Simulation summary

With HSE, we obtain for V_O near an interface of Al₂O₃/SiO₂/Si(001) (interface 4 between the lower (001) face of Si and amorphous SiO₂, 0.9 Å into the SiO₂, 2 Si nearest neighbours) (remark: one site in one model; shallow levels aren't counted) a stable charge state throughout the Si band gap of 0.00 e. With r²SCAN, we obtain for Be on Ga's site next to interstitial Be in wurtzite GaN (P63mc) (charge +1, Cs symmetry, local vibrational mode: the 5th highest of 10, mostly of atoms other than the defect's Be and Be, in a phonon gap) a fractional contribution to the mode's kinetic energy from the larger contributor of 2 nitrogen atoms 1.77 Å from the defect's beryllium of 0.37, a KE(N)/KE(mode) for N at 1.77 Å from defect Be (lower ratio of 2 such atoms) of 0.36, a mode kinetic energy fraction on the defect Be with the shorter nearest-neighbor Be–N distance of 0.09, a mode kinetic energy fraction on N at 1.68 Å from the defect's Be of 0.03 and a mode kinetic energy fraction on N at 1.79 Å from the defect's Be of 0.02. With G0W0@ωB97X-D3(BJ)//ωB97X-D3(BJ), we obtain for gaseous SiMe2(OEt)2 (name: diethoxydimethylsilane) an electron binding energy of occupied level 1, numbered downward from the highest with degenerate levels taken together of 10.3 eV, an electron binding energy of occupied level 2, numbered downward from the highest with degenerate levels taken together of 10.6 eV, an electron binding energy of occupied level 3, numbered downward from the highest with degenerate levels taken together of 10.6 eV, an electron binding energy of occupied level 4, numbered downward from the highest with degenerate levels taken together of 11.7 eV, an electron binding energy of occupied level 5, numbered downward from the highest with degenerate levels taken together of 11.8 eV and an electron binding energy of occupied level 6, numbered downward from the highest with degenerate levels taken together of 12.8 eV. With LAK with a full core hole on r2SCAN geometries, we obtain for an O atom (neighbours Ga at 1.85 Å (which has 5 O), Ga at 2.08 Å (5 O), In at 2.22 Å (6 O)) in amorphous InGaZnO_x (In/Ga/Zn molar ratio 2/3/1) (pristine, quenched model 6, 1 eV broadening, energies calibrated against the measured ZnO peak) (remark: not checked against measurements; a learned potential made the glass) an O K-edge σ_abs at peak 1 of 3 of 0.73 Mb, an O K-edge XANES peak height (absolute cross section, 2nd of 3 peaks) of 0.77 Mb and an O K-edge XANES peak cross-section (peak 3 of 3) of 0.76 Mb. With ωB97X-D3(BJ), we obtain for gaseous Ti(N(CH3)2)2(CH3)Cp a total dipole moment of 1.23 D. Calculations on randomly distributed substitutional Zn on Ru sites in Ru (P6₃/mmc) (12.0 defects per 100 lattice sites) with GGA-PBEsol yield a Fermi-level DOS per atom of 0.85 states/(eV atom). Calculations on Zn₂SnO₄ (P₄₁₂₂) with 6.25% of the Zn sites occupied by Ga (1.5×10²¹ cm⁻³) (r2SCAN cell dimensions of the dopant-free crystal, periodic neutral dopants on 6-coordinate sites with O ligands, local point group 2, spin-orbit effects excluded) with TASK on r2SCAN geometries (remark: the same calculation in HSE06 missed its lab check; another form is close in energy, and other methods may prefer it) yield an EF − E_VBM of 4.107 eV, an absorption-edge blueshift of 1.213 eV, an optical effective mass of the conduction electrons of 0.485 m_0 and a ħω_p of 2.10 eV. Calculations on the reaction N-AlMeCl* + H → N-AlMe* + HCl (ligand's removal by a hydrogen atom; following N-H* + AlMe2Cl → N-AlMeCl* + CH4; the grafted Al is bonded to one N and one NH2 of the surface) on AlN(101̄0) terminated by Al–NH₂ and N–H groups (one per surface Al and N, respectively) (in-plane supercell area of 0.93 nm²) with rev-vdW-DF2//r2SCAN+rVV10 (remark: not checked against measurements; includes a rearrangement after desorption) yield an E_des of the gas-phase product of -0.11 eV. Calculations on a substrate-free film of 6 cation layers cut parallel to (0001) from a wurtzite-type ZnO crystal (P63mc) (uncovered surfaces) with r2SCAN+rVV10 (remark: not checked against measurements; the relaxation didn't fully converge; it may have no barrier to the lower form; only metastable) yield an average metal–oxygen bond distance for O bonded to 3 cations at the negatively poled surface of 1.88 Å and a Bader charge averaged over O atoms bound to 3 cations on the face with negative polarization charge of -1.19 e. With rev-vdW-DF2, we obtain for ZrCl₄ adsorbed on Al-terminated D023-ZrAl₃(110) a shortest Zr-Zr bond length at the adsorbate/surface interface of 3.03 Å, a nearest surface Al distance from adsorbate Zr of 3.13 Å, a nearest surface Al distance from adsorbate Cl of 2.40 Å and a maximum Zr-Cl bond length within the adsorbate of 2.54 Å. With collision-limit rate theory on r2SCAN-D4//ωB97X-D3(BJ), we obtain for gas-phase ligand exchange between NiCl₂ and In(CH₃)₃ to form Ni(CH₃)Cl and In(CH₃)₂Cl (remark: not checked against measurements; no saddle was found, and the real rate may be far lower; the pair may be trapped as a complex) a log10 of an upper limit on the rate constant (cm³ molecule⁻¹ s⁻¹) at 100 °C in the high-pressure limit of -9.6, a log10 of an upper limit on the rate constant (cm³ molecule⁻¹ s⁻¹) at 200 °C in the high-pressure limit of -9.6, a log10 of an upper limit on the rate constant (cm³ molecule⁻¹ s⁻¹) at 300 °C in the high-pressure limit of -9.5 and a log10 of an upper limit on the rate constant (cm³ molecule⁻¹ s⁻¹) at 400 °C in the high-pressure limit of -9.5. With HSE06 on r2SCAN geometries, we obtain for Zn₂SnO₄ (P₄₁₂₂) with 6.25% of the Zn sites occupied by Ta (1.5×10²¹ cm⁻³) (r2SCAN cell dimensions of the dopant-free crystal, periodic neutral dopants on 6-coordinate sites with O ligands, local point group 1, spin-orbit effects excluded) (remark: not checked against measurements) a theoretical mean energy of the lowest majority-spin impurity band in the gap above the valence band edge of 0.11 eV, a theoretical low-energy edge of the first majority-channel impurity band in the forbidden gap, referenced to the valence band edge of 0.02 eV, a theoretical top of the lowest majority-spin impurity band in the gap above the valence band edge of 0.22 eV, a degree of filling of the lowest majority-spin impurity band in the forbidden gap of 100 %, a localisation on the Ta atom of the lowest majority-spin in-gap impurity band of 1 % and a share on Ta's neighbours of the lowest majority-spin impurity band in the gap of 10 %. Calculations on the reaction Al(N(CH3)2)3* → Al(N(CH3)2)2* + N(CH3)2* on Al/Sc-terminated Al3Sc(111) precovered with 2.0 acac per nm² (2.03 nm² cell, acac: acetylacetonate) with harmonic transition-state theory on optB88-vdW//rev-vdW-DF2 (remark: the same calculation in rev-vdW-DF2 missed its lab check on clean surfaces' barriers; the layer rearranges into a higher form than its reference, and a lower one may exist; may be too fast, as any rise to the separated fragments isn't counted) yield a log10(kf/s⁻¹) at 200 °C of 4.8, a log10(kf/s⁻¹) at 300 °C of 6.3 and a log10(kf/s⁻¹) at 400 °C of 7.3. Calculations on the gas-phase dissociative ionization e⁻ + Zr(OMe)4(PH3) → Zr(OMe)3(PH3) + OCH3⁺ (rearranged) + 2 e⁻ with B2GP-PLYP-D3(BJ)//ωB97X-D3(BJ) (remark: not checked against measurements) yield a thermochemical threshold at 0 K of 12.02 eV. Calculations on gaseous SbEtCl2 (name: dichloro(ethyl)antimony) with binary-encounter-Bethe (BEB) theory on G0W0 levels//ωB97X-D3(BJ) (remark: not checked against measurements) yield a total electron-impact ionization cross section at 10 eV of 0.0688 Å², a total electron-impact ionization cross section at 12 eV of 0.608 Å², a total electron-impact ionization cross section at 15 eV of 2.94 Å², a total electron-impact ionization cross section at 20 eV of 7.26 Å², a total electron-impact ionization cross section at 30 eV of 12.9 Å² and a total electron-impact ionization cross section at 50 eV of 17.0 Å². Calculations on the band of the Ge-P stretch of PH2 bonded to Ge (one mode per cell) at the reacting site after the step PH3(g) → PH2* + H* (at two bonded surface atoms (bare Ge and bare Ge)) on otherwise H-terminated Si(110) (in-plane cell area of 1.3 nm²) with rev-vdW-DF2 (remark: the product may have lower forms) yield a harmonic vibrational frequency of 322 1/cm. Calculations on gaseous SnMe(OH)2 (name: dihydroxo(methyl)tin) with G0W0@ωB97X-D3(BJ)//ωB97X-D3(BJ) (remark: not checked against measurements) yield an electron binding energy of occupied level 1, numbered downward from the highest with degenerate levels taken together of 8.4 eV, an electron binding energy of occupied level 2, numbered downward from the highest with degenerate levels taken together of 10.8 eV, an electron binding energy of occupied level 3, numbered downward from the highest with degenerate levels taken together of 11.1 eV, an electron binding energy of occupied level 4, numbered downward from the highest with degenerate levels taken together of 11.4 eV, an electron binding energy of occupied level 5, numbered downward from the highest with degenerate levels taken together of 11.7 eV and an electron binding energy of occupied level 6, numbered downward from the highest with degenerate levels taken together of 11.9 eV. With HSE06 on r2SCAN+rVV10 geometries, we obtain for monoclinic Hf₀.₅Zr₀.₅O₂ (P21/c) alloyed with Ge and Ce at 3.12% and 3.12% of the metal sites, respectively (fully relaxed, single Hf₁₅Zr₁₅GeCeO₆₄ SQS) (remark: not checked against measurements) an energy relative to the polar orthorhombic Pca2_1 phase of -58.2 meV per formula unit. With RPBE//r2SCAN+rVV10, we obtain for initially clean ZrN(100) after adsorption of 9.5 H atoms per nm² (surface area of 0.84 nm² per cell) a work function of 4.49 eV and a change in work function from the unmodified surface of 2.37 eV. Calculations on the band of the antisymmetric C-H stretch of CH3 bonded to C (4 modes per cell) at the reacting site after the step Ru(dmbd)(CO)3 → Ru(dmbd)(CO)2* + CO (dmbd = 2,3-dimethylbutadiene) on hydroxylated α-Al₂O₃(0001) (15.3 bridging OH/nm²) (in-plane cell area of 1.4 nm²) with r2SCAN+rVV10 (remark: not checked against measurements; the product may have lower forms) yield an IR intensity per cell from the dynamic dipole normal to the surface of 6.8 km/mol. With G0W0@ωB97X-D3(BJ)//ωB97X-D3(BJ), we obtain for gaseous TiCl2Br (name: bromodichlorotitanium) (remark: not checked against measurements) an electron binding energy of occupied level 1, numbered downward from the highest with degenerate levels taken together of 9.6 eV, an electron binding energy of occupied level 2, numbered downward from the highest with degenerate levels taken together of 11.3 eV, an electron binding energy of occupied level 3, numbered downward from the highest with degenerate levels taken together of 11.5 eV, an electron binding energy of occupied level 4, numbered downward from the highest with degenerate levels taken together of 12.3 eV, an electron binding energy of occupied level 5, numbered downward from the highest with degenerate levels taken together of 12.4 eV and an electron binding energy of occupied level 6, numbered downward from the highest with degenerate levels taken together of 12.6 eV. With ωB97X-D3(BJ), we obtain for the gas-phase protolysis Mo((CH3)3CN)2(N(CH3)2)2 + HCOOH → Mo((CH3)3CN)2(N(CH3)2)(HCOO) + HN(CH3)2 a reacting Mo-N bond length in reactant 1 of 1.96 Å, a Mayer bond order of the reacting Mo-N bond in the first reactant of 0.81, a Hirshfeld atomic charge on molybdenum in reactant 1 of 0.76 e, a separation between the H and O atoms of the second reactant's reacting bond of 0.97 Å and a Mayer bond order (MBO) of the reactive H–O bond in the second reactant of 0.95. Calculations on an F atom (bonded to 2 Hf of the surface; one of 2 alike) of reacted XeF2 (split into Xe (on Hf) and 2 × F (on Hf)) on clean monoclinic HfO₂(001) surface (areal coverage of 0.95 per square nanometer) with PBEsol ΔSCF on r2SCAN+rVV10 geometries (remark: its lab check passed, but had no case like this; the surface is metastable, as it has a lower form; other products may be lower) yield a binding energy Eb of the fluorine 1s level with respect to the vacuum level of the surface without adsorbates (calibrated to one measured line) of 690.34 eV. Calculations on interstitial O near the interface of amorphous ZrO2 on amorphous Al2O3 (5.3 Å into the amorphous ZrO2 from interface 1, bonded to 3 Zr at charge +2, bonded to 3 Zr at charge -2, Fermi level at the VBM of amorphous ZrO2, against O2 molecules) with r²SCAN (remark: one site in one model; its depth differs with its charge; not checked against measurements) yield a formation energy (q = +1) of 0.32 eV and a formation energy (q = -1) of 1.68 eV. Calculations on HfO₂:Y (Pca2₁, 6.25% cation-site substitution, 1.56% of O sites vacant for charge balance) ((111)-oriented film at -3% epitaxial strain, biaxial, one Hf₃₀Y₂O₆₃ special quasirandom structure, uniform switching through the t-phase) with r2SCAN+rVV10 (remark: this method missed its lab check; real films switch at far lower fields) yield an intrinsic coercive field from max. dE/dP along the path, forward switching of 6.0 MV/cm and an intrinsic Ec from the steepest slope of the path (backward) of 7.8 MV/cm. Calculations on O/H:Ge(100)-(2×1) (one H on every dimer atom, 0.8 O nm⁻²) (surface area of 1.28 nm² per cell) with r2SCAN+rVV10 yield a mean net atomic charge (Bader) before modification, surface Ge that gains 1 added O neighbors of 0.31 e, a mean net atomic charge (Bader) after modification, surface Ge with 1 added O neighbours of 0.65 e, an average backbond length to Ge before the modification for surface Ge bound to 1 of the added O (intact backbonds only) of 2.463 Å and an average backbond length to Ge after the modification for surface Ge bound to 1 of the added O (intact backbonds only) of 2.471 Å. With transition-state theory with Eckart tunneling on PBE0-D3(BJ)//ωB97X-D3(BJ), we obtain for VOCl₃ + BCl₃ → V(BCl₂O)Cl₄ (addition, gas phase) (remark: not checked against measurements; may be far slower at low pressure) a common logarithm of the high-pressure limiting rate coefficient in cm³ molecule⁻¹ s⁻¹ at 100 °C of -22.4, a common logarithm of the high-pressure limiting rate coefficient in cm³ molecule⁻¹ s⁻¹ at 200 °C of -21.0, a common logarithm of the high-pressure limiting rate coefficient in cm³ molecule⁻¹ s⁻¹ at 300 °C of -20.0 and a common logarithm of the high-pressure limiting rate coefficient in cm³ molecule⁻¹ s⁻¹ at 400 °C of -19.2. Calculations on an In atom (bonded to 6 O at 2.11 to 2.63 Å) in amorphous In-Zn oxide (In:Zn = 5:1) (defect-free, quenched sample 5) with r2SCAN with semicore states (remark: such values missed their lab check, which had only other elements; a learned potential made the glass) yield a QCC C_Q for In-115 of 123 MHz. With r2SCAN ΔSCF, we obtain for an O atom (bonded to 2 Hf at 2.00 to 2.09 Å and 1 Ti at 2.02 Å; 2.7 Å from the defect's centre; 2.0 Å into the monoclinic HfO2(010) from the electrode's outer plane) at an O vacancy (2.2 Å into the monoclinic HfO2(010) from the electrode's outer plane) in a stack of m-phase HfO₂(010) film between TiN(001) contacts (remark: atoms' shifts narrowly missed their lab check; one small model of the interface; the stack has a lower, rebuilt form; the oxide's binding energies are probably too high) a Fermi-level-referenced O 1s binding energy (calibrated with one measured line) of 530.68 eV. With r2SCAN+rVV10, we obtain for one H2 molecule in HfAl₂O₅ glass (static structure, most stable location in one simulation box, center-to-nearest-atom distance in undisturbed glass: 2.29 Å, shortest contact: H···O 2.01 Å) (remark: a learned potential made the glass; for the intact gas, which may also react with the glass) a net charge of the molecule from Bader analysis of -0.03 e, an intramolecular bond distance of 0.745 Å, a largest single-atom displacement of the glass network of 0.07 Å and a deformation energy of the glass of 0.05 eV. With HSE, we obtain for a carbon–copper defect pair (C_O–Cuᵢ) in quartz (SiO₂) (P3₂21) (net spin moment: 1 μB for charge 0, 0 μB for charge -1, metastable defect configuration for charge -1) a mass-weighted displacement ΔQ between charge states 0 and -1 of 2.25 amu^½ Å and a max. atomic displacement, 0/-1 of 0.28 Å. Calculations on an aluminum–lanthanum defect pair (Al_Zr–La_Hf) in ordered Hf₀.₅Zr₀.₅O₂ (Pc) (polar orthorhombic phase, Hf and Zr in alternate (001) planes, charge -2, atom: Hf with 7 O at 1.99 to 2.31 Å, 3.8 Å from the defect) with PBEsol ΔSCF on r2SCAN geometries (remark: such values missed their lab check, which had only other elements; the frozen core may make Hf's shifts 10 to 20% too large) yield a binding-energy shift of the Hf 4f photoemission peak from its position in the defect-free material of -0.53 eV.